Calculated properties

t-BaTiO3(001) (space group P4mm) between Co-terminated CoAl(001) electrodes in short circuit, 16 cation planes thick, ending in TiO2 below and BaO above, CsCl-type CoAl strained to fit the film, abrupt single-domain model, polarized toward the top interface by RPBE on r²SCAN+rVV10 geometries (remark: not checked against measurements; carriers spilled into the film in r2SCAN+rVV10, so barriers and fields reflect a pinned band edge, not the interface) → out-of-plane electric field E_film (negative if opposed to the polarization P) -2.0 MV/cm
amorphous SiO2 with 4.1 OH/nm², reaction [C2H3O2]* + Ti(NMe2)4 → NMe2* + [C2H3O2]Ti(NMe2)3 (Ti(NMe2)4 = tetrakis(dimethylamido)titanium) at a full inhibitor layer of acetic acid (bound by AcOH + OH* → C2H3O2* + H2O; 3.4 per nm²), 1.45 nm² supercell, gas pressure 10 Pa by transition-state theory on rev-vdW-DF2//r²SCAN+rVV10 (remark: not checked against measurements; from a constrained structure, not a true saddle; one patch of a glass that a learned potential made; the slab has a lower form; with estimated vibrations) → E_a(from adsorbed state, 250 °C) in the Arrhenius rate law 0.80 eV, log10 of the rate constant from the adsorbed state in s⁻¹ at 250 °C 0.6, decadic logarithm of the reverse reaction rate constant, k in s⁻¹, at 250 °C 10.9, log10 of the reaction probability per surface collision at 250 °C -13.4
gaseous RhCp(thf), name: (cyclopentadienyl)(tetrahydrofuran)rhodium by ωB97M-V//ωB97X-D3(BJ) → positive-ion energy change on relaxing from the neutral's geometry -0.45 eV
water-solvated [Sn(SO4)(OH)2(H2O)3] complex, octahedral, singlet, ligand bound by 1 sulfuryl O; ligand, in any protonation state: sulfate by B3LYP-D4/C-PCM with no outer waters → highest harmonic frequency 3778 cm-1
perovskite-structured SrTiO3, pseudomorphic (110) film on SrIrO3, Cc symmetry by GGA-PBEsol (remark: not checked against measurements) → strain energy with respect to the stress-free structure 7.8 meV per formula unit, average in-plane stress (tensile positive) 2.6 GPa, ε_biaxial (positive in tension) 0.88 %
gas-phase oxygen atom transfer (OAT) reaction of CuCl with N2O forming CuOCl and N2 by r²SCAN-D4//ωB97X-D3(BJ) (remark: the same calculation in ωB97M-V missed its lab check on activation energies) → TS enthalpy at 298 K vs. separated reactants (triplet path, step 2 of 2) 100.8 kJ mol⁻¹
amorphous InGaZnO4, O atom (bonded to 1 In, 1 Ga and 2 Zn; 3.46 Å from the defect) at an O vacancy (charge 0; the missing O was bonded to 1 Ga and 3 Zn; nearest metals Zn at 1.7 Å, Zn at 1.8 Å, Ga at 1.8 Å, Zn at 2.6 Å and In at 3.4 Å) by r²SCAN (remark: not checked against measurements; a learned potential made the glass; with the core hole its sign may differ) → O 1s XPS binding energy shift (initial-state approximation) referenced to the mean of all O sites in the defect-free film 0.75 eV, initial-state ΔBE(O 1s) vs. the same atom without the defect 0.04 eV
clean tungsten (110) surface, tetrakis(dimethylamido)hafnium adsorbed on a full inhibitor layer of isopropanol (bound by iPrOH → C3H7O* + ½ H2; 4.0 per nm²), less one molecule per cell,, 1.48 nm² surface unit cell by r²SCAN+rVV10 → closest approach of the molecule's Hf to any inhibitor H atom 3.10 angstrom, elevation of the precursor's Hf above the highest non-hydrogen atom of the undisturbed layer 3.8 angstrom, q_Bader of the adsorbed molecule 0.01 e